DFT results

CaZnAl in Imm2
functional: r2SCAN meta-GGA
N(EF): 0.37 per eV per atom

Ba-Pt-Al compound BaPtAl₄ in No. 51
functional: r2SCAN meta-GGA
N(EF): 0.22 per eV per atom

cesium barium manganese iodide CsBaMn₂I₈ in No. 147
functional: r2SCAN+U+rVV10
N(EF): 0.57 per eV per atom

Ca-Sc-Pd-Zn compound CaSc₂Pd₄Zn in No. 166
functional: r2SCAN meta-GGA
N(EF): 0.51 per eV per atom

YAu3Al in P21/m
functional: r2SCAN meta-GGA
N(EF): 0.34 per eV per atom

lithium lanthanum iridium germanide LiLa₂Ir₄Ge₃ in No. 115
functional: r2SCAN meta-GGA
N(EF): 0.47 per eV per atom

Mg-Au-Zn compound Mg₅Au₄Zn₄ in No. 87
functional: r2SCAN meta-GGA
N(EF): 0.26 per eV per atom

Mn-Co compound Mn₃Co in No. 2
functional: r2SCAN meta-GGA
N(EF): 0.55 per eV per atom

La2AuO2 in I4/mmm
functional: r2SCAN meta-GGA
N(EF): 0.28 per eV per atom

nickel indium antimonide Ni₄InSb in No. 63
functional: r2SCAN meta-GGA
N(EF): 0.55 per eV per atom

Ca12MgCu5 in Immm
functional: r2SCAN meta-GGA
N(EF): 0.82 per eV per atom

Ba-Sr-Ca compound BaSr₂Ca₂ in No. 127
functional: r2SCAN meta-GGA
N(EF): 0.96 per eV per atom